Simulation summary

With rev-vdW-DF2, we obtain for the reaction CoCp(CO)2* → Co(CO)2* + (Cp)* on Co/Si-terminated CoSi(100) precovered with 5.1 CH3 per nm² (1.56 nm² cell) (remark: DFT didn't follow the whole path) a Co–C distance in the transition state, breaking bond of 3.41 Å, a rigid-slab imaginary frequency at the first-order saddle point, given as a positive number of 50 cm-1, a net atomic Bader charges summed over the adsorbate in the transition state of -1.01 e and an E_ZPE(TS) − E_ZPE(IS) of -0.12 eV. With hybrid DFT (HSE06), we obtain for P on Si's site with added H near the interface of HfO2/SiO2 on Si(001) (2.1 Å into the Si from interface 1, the upper (001) face of Si against SiO2) (remark: one site in one model) a net spin magnetic moment in charge state +2 of 0.00 μ_B. Calculations on an O atom (bonded to 3 In and 1 Ga at 1.93 to 2.43 Å) in amorphous 3:2:1 indium-gallium-zinc oxide (defect-free, quenched sample 7) with DFT (r2SCAN) (remark: such values missed their lab check; a learned potential made the glass) yield a ¹⁷O quadrupole coupling constant (C_Q) of -2.42 MHz and a η_Q of 0.57. With DFT (r2SCAN), we obtain for an In atom (bonded to 4 O; to 5 O without the defect; 3.54 Å from the defect) at an O vacancy holding two H (charge +2; as one H on metal and a hydroxyl; the missing O was bonded to 1 In, 1 Ga and 1 Zn; nearest metals Ga at 1.7 Å, In at 2.3 Å, Zn at 2.4 Å, In at 3.3 Å and Zn at 3.4 Å) in amorphous 2:1:2 indium-gallium-zinc oxide (remark: not checked against measurements; a learned potential made the glass; without the cell's charged background, about 0.2 eV higher per unit of positive charge; with the core hole its sign may differ) an initial-state indium 1s core-electron binding energy minus its mean value in the film without defects of 0.92 eV and a ΔE_B(In 1s, initial state) with respect to the same site in the defect-free cell of 0.49 eV. Calculations on a B atom (in BCl2; bonded to 2 Cl, and to O of the surface) of reacted BCl3 (split into BCl2HO (with OH from the slab, with no bond to the surface) and Cl (on Ge)) on Ge(100)-(2×1), with one OH and one H on each dimer, and every OH on the same side of the row (coverage 0.78 per nm²) with r²SCAN ΔSCF on r²SCAN+rVV10 geometries (remark: not checked against measurements; other products may be lower) yield a B 1s CLS in the initial-state approximation, relative to B bonded to 3 Cl in an isolated BCl3 molecule of -1.62 eV. With HSE06 ΔSCF, we obtain for a Si atom (bonded to 1 F at 1.62 Å and 3 Si at 2.34 to 2.37 Å; bonded to the added F; 1.0 Å into the Si0.75Ge0.25 from the interface) at a Si dangling bond (backed by three Si, a centre of the Pb family) with added F (charge 0; 0.3 Å into the Si0.75Ge0.25 from the interface) in a stack of SiO2/Si0.75Ge0.25(110) stack with the Si0.75Ge0.25 coherently strained to silicon (remark: atoms' shifts narrowly missed their lab check; one small model of the interface; the frozen core made Si's shifts 12% too large in test molecules) a Si 2p core-level shift relative to the mean binding energy inside defect-free Si0.75Ge0.25 of 0.99 eV. Calculations on an O atom (bonded to 3 In and 1 Ga; 3.98 Å from the defect) at interstitial H (charge -1; as H on metal; nearest metals Ga at 1.8 Å, In at 2.0 Å, In at 2.7 Å, Ga at 3.2 Å and In at 3.4 Å) in amorphous indium gallium oxide with an atomic In:Ga ratio of 1:2 with LAK on r²SCAN geometries (remark: such values missed their lab check; a learned potential made the glass; usually not the lowest form at this charge) yield a ¹⁷O quadrupole coupling constant (C_Q) of 2.84 MHz. Calculations on an O atom (neighbours Ga at 1.93 Å (which has 4 O), Zn at 2.02 Å (4 O), Zn at 2.02 Å (4 O), In at 2.11 Å (4 O); 3.98 Å from the defect) at an O vacancy (charge 0; the missing O was bonded to 1 In, 2 Ga and 1 Zn; nearest metals In at 1.6 Å, Ga at 2.0 Å, Zn at 2.1 Å, Ga at 2.2 Å and Zn at 3.6 Å) in amorphous In-Ga-Zn oxide (In:Ga:Zn = 1:3:2) with r²SCAN with a full core hole (remark: such values missed their lab check; a learned potential made the glass) yield an oxygen K-edge absorption threshold shift ΔE relative to the same atom in the absence of the defect of 0.30 eV and a shift of the intensity-weighted mean energy of the O K-edge absorption vs. the same atom with the defect absent of -0.11 eV. Calculations on a Fe–In defect pair (FeGa–InGa) in β-Ga2O3 (space group C2/m, No. 12) (charge 0, spin 5/2, on the Ga site with 6 O at a mean 2.00 Å and the Ga site with 6 O at a mean 2.00 Å, about C1 symmetry, nucleus: Fe with 6 O at 1.94 to 2.12 Å, part of the defect and with the most spin) with DD-PBE0 on HSE06 geometries (remark: transition-metal guests' couplings missed their lab check; the orbital term is left out, and may be large) yield an A_iso(⁵⁷Fe) of -21.3 MHz and a ⁵⁷Fe dipolar hyperfine parameter A_dip (A∥ = A_iso + 2A_dip) of 0.07 MHz. Calculations on Si–N bond cleavage by F⁻ in the silicon nitride cluster model Si(OH)3-NHSiH3 in aqueous solution (2 further explicit waters, etchant at 1 mol/L, associative path) with r²SCAN-D4/SMD//B3LYP-D4 (remark: this method missed its lab check; ωB97M-V's Si-N barriers are far below those from measured etch rates) yield a Gibbs free energy barrier at 25 °C (largest rise from the reactants or any preceding minimum) of 49.4 kJ mol⁻¹ and a log10 of the Eyring rate constant per bond (s⁻¹) at 25 °C and 1 M etchant of 4.1. With DD-PBE0 on r²SCAN geometries, we obtain for an additional silver atom in the amorphous La2O3 matrix (charge 0, mean over cells' lowest sites) (remark: not checked against measurements; a learned potential made the glass; the glass settled further in some cells) a solution energy relative to a free Ag atom of -0.68 eV. Calculations on an H atom (neighbours Zn at 1.76 Å (which has 4 O), In at 1.91 Å (4 O); nearest O at 2.54 and 2.68 Å) at an O vacancy holding one H (charge -1; as H on metal; the missing O was bonded to 2 In and 2 Zn; nearest metals Zn at 1.9 Å, In at 1.9 Å, Zn at 2.4 Å, In at 2.6 Å and Zn at 3.0 Å) in amorphous indium zinc oxide with an atomic In:Zn ratio of 1:2 with LAK on r²SCAN geometries (remark: such values missed their lab check, which had only other elements; a learned potential made the glass; it may ionize in a larger cell; metals trap two of the electrons, and in HSE06 such forms are almost never as stable as charge +1) yield a ²H NMR quadrupolar coupling parameter C_Q of 0.035 MHz and a η_Q of 0.85. With PBEsol at r²SCAN's lattice, we obtain for a B–F defect pair (BBe–FO) in wurtzite BeO (space group P63mc, No. 186) (charge -1, C1 symmetry) a ⟨d(B–O)⟩ over 2 O neighbors of the defect B of 1.534 Å and a ⟨d(F–Be)⟩ over 2 Be neighbors of the defect F of 1.587 Å. With hybrid DFT (HSE06), we obtain for F on O's site next to a vacancy of O in rutile GeO2 (space group P42/mnm) (charge 0, spin 1/2, about C2v symmetry, nucleus: O with 3 Ge at 1.84 to 1.99 Å, 1.99 Å from the atom with the most spin, mean of 4 alike) a ¹⁷O isotropic hyperfine coupling constant of -70.0 MHz, a ¹⁷O dipolar hyperfine coupling T (A∥ = a_iso + 2T) of -7.38 MHz, an e²qQ/h for ¹⁷O of 7.50 MHz, a quadrupolar asymmetry parameter η_Q of 0.16, a Voronoi spin population of the atom of 0.048 electrons and a site-projected net spin of s character (PAW sphere) of 0.008 electrons. Calculations on Na on Ca's site next to interstitial H in CaF2 (space group Fm-3m) (charge 0, C2v symmetry, local vibrational mode: the 2nd highest of 4, a bend or wag of H across its bonds to F and F) with DFT (r2SCAN) yield a wave number within the harmonic approximation of 1522 cm-1 and a wavenumber ν̃ in the harmonic approximation for ²H on the defect's H site of 1086 cm-1. With LDA on r²SCAN+rVV10 geometries, we obtain for a freestanding (100)-oriented Hf0.5Zr0.5O2 thin film 6 cation layers thick, cut from the ferroelectric orthorhombic Pca2_1 phase (polar axis c, Hf and Zr in alternate planes, 1×2 cell, bare, doped with 2 Dy for Hf and 1 O vacancy per 51 Å² cell, dopants in the second cation layer at the face with the lower vacuum level before doping) (remark: not checked against measurements; the doped film is only metastable) an E_sol(Dy) per Dy, bixbyite Dy2O3 absorbed, monoclinic HfO2 expelled of 0.337 eV per Dy and a doping-induced change in the vacuum-level step (face with the higher undoped vacuum level minus face with the lower) of 0.34 eV.